Calculated properties

According to PET-OMat-S (machine-learned potential), Cl12 Cs4 Hf1 Sn1 (space group R3̄m) ((101̄0) in-plane biaxial strain of -3%) has an energy relative to the unstrained cell of 3.324 meV/atom and a mean in-plane stress, positive in tension of -0.549 GPa. According to GLLB-SC, orthorhombic BaPbO₃ (remark: doubtful) has a hole mass (harmonic mean over directions) of 0.741 m_e. According to optB88-vdW, Mn1 Ni6 Pt1 (space group P4/mmm) has a formation energy of -0.06 eV per atom. At the PBE+D3(BJ) level, MoReS4 (space group P-6m2) shows a volume of 17.0 Å³ per atom. According to PBE, Li1 S1 Sc1 Te1 (space group Pmm2) ((001) in-plane biaxial strain of -2%) has a volume of 22.2 Å³ per atom. At the PBE+D3 level, a 2D sheet of Ga1 Te1 shows a calculated band gap of 1.48 eV. According to PBEsol, Fe2 Li1 Tl1 (space group P6₃/mmc) has a formation energy of 0.43 eV per atom. According to LAK, ordered NaI₀.₅Br₀.₅ (space group P4/mmm) has a volume of 30.4 Å³ per atom.